{"formula": "D022 Al3Hf(112) with one adsorbed F atom per cell", "case": "116 Å² surface cell", "xc": "r2SCAN", "remark": "not checked against measurements", "fraction of reflected electrons that keep their in-plane wavevector": 0.67, "fraction of electrons reflected into another band": 0.23}
{"formula": "bcc Mo(211) with a single C adatom per supercell", "case": "146 Å² surface cell", "xc": "r2SCAN", "remark": "not checked against measurements", "fraction of reflected electrons that keep their in-plane wavevector": 0.62, "fraction of electrons reflected into another band": 0.31}
{"formula": "RuAl(110) surface (CsCl prototype) with one sulfur adatom per simulation cell", "case": "101 Å² surface cell", "xc": "r2SCAN", "remark": "not checked against measurements", "fraction of reflected electrons that keep their in-plane wavevector": 0.67, "fraction of electrons reflected into another band": 0.36}
{"formula": "P21/m AuAl(010) with one adsorbed H atom per cell", "case": "160 Å² surface cell, cell with β = 92°", "xc": "r2SCAN", "remark": "not checked against measurements; a wider cell would probably scatter more", "fraction of reflected electrons that keep their in-plane wavevector": 0.88, "fraction of electrons reflected into another band": 0.23}
{"formula": "Pd/Si-terminated Fe2P-type Pd2Si(0001) roughened by a half-monolayer strip of its own atoms between two straight steps", "case": "cut with its top layer 1.75 Å above the next (Pd/Si) layer, termination variant 1, steps about 11.2 Å apart, 145 Å² surface cell", "xc": "r2SCAN", "remark": "not checked against measurements", "fraction of reflected electrons that keep their in-plane wavevector": 0.40, "fraction of electrons reflected into another band": 0.44}
{"formula": "thin SiO₂ layer, melted and quenched, on top of an fcc-Cu(100) surface", "case": "layer of 38 atoms per nm², mean of 2 samples, 102 Å² surface cell", "xc": "r2SCAN", "remark": "not checked against measurements; a learned potential made the layer", "fraction of reflected electrons that keep their in-plane wavevector": 0.45, "fraction of electrons reflected into another band": 0.00}
{"formula": "O adsorbed on Al-terminated NiAl(100) (CsCl structure, one adatom per cell)", "case": "131 Å² surface cell", "xc": "r2SCAN", "remark": "not checked against measurements", "fraction of reflected electrons that keep their in-plane wavevector": 0.80, "fraction of electrons reflected into another band": 0.03}
{"formula": "hcp Ru(0001) roughened by 0.75 monolayer of its own atoms on random lattice sites", "case": "mean of 2 samples, 101 Å² surface cell", "xc": "r2SCAN", "remark": "not checked against measurements", "fraction of reflected electrons that keep their in-plane wavevector": 0.26, "fraction of electrons reflected into another band": 0.57}
{"formula": "P-3m1 Pt2Al3(01-12) with one adsorbed H atom per cell", "case": "151 Å² surface cell", "xc": "r2SCAN", "remark": "not checked against measurements", "fraction of reflected electrons that keep their in-plane wavevector": 0.94, "fraction of electrons reflected into another band": 0.44}
{"formula": "bcc Mo(100) under a thin melt-quenched Si3N4 layer", "case": "layer of 48 atoms per nm², mean of 2 samples, 159 Å² surface cell", "xc": "r2SCAN", "remark": "not checked against measurements; a learned potential made the layer; the bare face reconstructs in this cell", "fraction of reflected electrons that keep their in-plane wavevector": 0.42, "fraction of electrons reflected into another band": 0.41}
{"formula": "RhAl(110) surface (CsCl prototype) with one tantalum adatom per simulation cell", "case": "100 Å² surface cell", "xc": "r2SCAN", "remark": "not checked against measurements; a wider cell would probably scatter more", "fraction of reflected electrons that keep their in-plane wavevector": 0.78, "fraction of electrons reflected into another band": 0.13}
{"formula": "PdSi(010) surface (MnP prototype) with one hydrogen adatom per simulation cell", "case": "137 Å² surface cell", "xc": "r2SCAN", "remark": "not checked against measurements", "fraction of reflected electrons that keep their in-plane wavevector": 0.74, "fraction of electrons reflected into another band": 0.44}